DFT results

| Crystal | Symmetry | System | Method | Remark | Result |
|---|---|---|---|---|---|
| SrCa2La | P4/mmm | - | DFT-PBE | - | DOS near EF (about ±0.4 eV) 1.481 states/eV per atom; G_VRH 12.02 GPa; Young's modulus (Voigt–Reuss–Hill average) 30.51 GPa |
| RuPdSi4 | R-3m | In substituting for Si (10-fold site), 1 in 16 | DFT-PBE | - | DOS near EF (about ±0.4 eV) 0.395 states/eV per atom |
| Hf2Ti2NbN5 | R3m | substitutional W impurity at the Nb site (W_Nb), 1-in-4 replacement | DFT-PBEsol | - | DOS near EF (about ±0.4 eV) 0.381 states/eV per atom |
| TaWMo2 | P2/m | substitutional Ti impurity at the W site (Ti_W), dopant: Ti, 25% | DFT-PBE | - | DOS near EF (about ±0.4 eV) 0.587 states/eV per atom |
| ordered Hf0.5Zr0.5Si2 | F222 | - | WC | - | DOS near EF (about ±0.4 eV) 0.332 states/eV per atom |
| Sn2GeC3Si4 | Cm | - | DFT (LDA) | - | DOS near EF (about ±0.4 eV) 0.201 states/eV per atom |
| CaIn | I4/mmm | neutral C in an interstitial position (C_i), 32-atom supercell | vdW-DF-cx | - | DOS near EF (about ±0.4 eV) 0.463 states/eV per atom |
| IrCoCu2Al4 | Cmm2 | neutral Ir vacancy defect (Vac_Ir), 32-atom supercell | DFT-PBE | doubtful: the average over energy may be far from the value at the Fermi level itself, and can even change the other way | DOS near EF (about ±0.4 eV) 0.201 states/eV per atom |
| TaNbTe4 | P-6m2 | neutral Te vacancy (next to 3 Nb), 24-atom cell | DFT (LDA) | doubtful | DOS near EF (about ±0.4 eV) 0.608 states/eV per atom |
| PtPBr | P3m1 | neutral Br on the Pt site (Br_Pt), 27-atom supercell | r2SCAN+D3(BJ) | doubtful: the average over energy may be far from the value at the Fermi level itself, and can even change the other way | DOS near EF (about ±0.4 eV) 0.136 states/eV per atom |
| Ag9In2Sn | P2/m | - | DFT-PBE | - | DOS near EF (about ±0.4 eV) 0.284 states/eV per atom |
| ZrNi5 | F-43m | substitutional Co impurity at the Ni site (Co_Ni) (16-fold site), 1-in-20 replacement | DFT (LDA) | doubtful | DOS near EF (about ±0.4 eV) 1.105 states/eV per atom; spin polarization near EF -22.44 %; total magnetization of the cell 3.13 μB |
| D023 hafnium trialuminide | I4/mmm | substitutional Ta impurity at the Hf site (Ta_Hf), dopant: Ta, 10% | DFT-r2SCAN | - | DOS near EF (about ±0.4 eV) 0.267 states/eV per atom |
| Zr2InC MAX phase | P63/mmc | neutral In vacancy, 32-atom cell | DFT-r2SCAN | - | DOS near EF (about ±0.4 eV) 0.366 states/eV per atom |
| ordered Sn0.5Si0.5Ge2Pb | Amm2 | neutral Sn on the Pb site (Sn_Pb), 32-atom supercell | DFT (LDA) | - | DOS near EF (about ±0.4 eV) 0.150 states/eV per atom |
| NbGeSb | P4/nmm | substitutional As impurity at the Sb site (As_Sb), 1-in-8 replacement | DFT-PBEsol | - | DOS near EF (about ±0.4 eV) 0.277 states/eV per atom |
| MnFeCoGa | F-43m | neutral Fe-on-Co antisite, 32-atom cell | DFT-PBEsol | doubtful | DOS near EF (about ±0.4 eV) 0.860 states/eV per atom; spin polarization near EF 71.36 %; total magnetization of the cell 23.43 μB; maximum site-projected spin moment 2.496 μB |
| CuSn3O4 | - | atomically thin sheet | PBE+D3 | - | DOS near EF (about ±0.4 eV) 0.246 states/eV per atom |
| maldonite (Au2Bi) | - | - | DFT-PBE | doubtful | DOS near EF (about ±0.4 eV) 0.232 states/eV per atom |
| HfZr2Ti3N6 | P3m1 | substitutional O impurity at the N site (O_N) (site 2 of 6), dopant: O, 16.7% | DFT-PBE | - | DOS near EF (about ±0.4 eV) 0.404 states/eV per atom |
| Mo3Ir | Pm-3n | Co substituting for Ir, 1 in 8 | DFT-PBEsol | - | DOS near EF (about ±0.4 eV) 1.080 states/eV per atom; spin polarization near EF -3.04 %; total magnetization of the cell 1.908 μB |
| ThCr2Si2-type BaPd2As2 | - | neutral Pd vacancy defect (Vac_Pd), 25-atom supercell | DFT-PBEsol | - | DOS near EF (about ±0.4 eV) 0.508 states/eV per atom |
| Hf2ZrNbN4 | Cmmm | neutral Nb vacancy defect (Vac_Nb), 32-atom supercell | DFT-PBEsol | - | DOS near EF (about ±0.4 eV) 0.295 states/eV per atom |
| HfZrTiSe6 | P3m1 | substitutional Br impurity at the Se site (Br_Se) (site 5 of 6), dopant: Br, 16.7% | DFT-r2SCAN | - | DOS near EF (about ±0.4 eV) 0.305 states/eV per atom |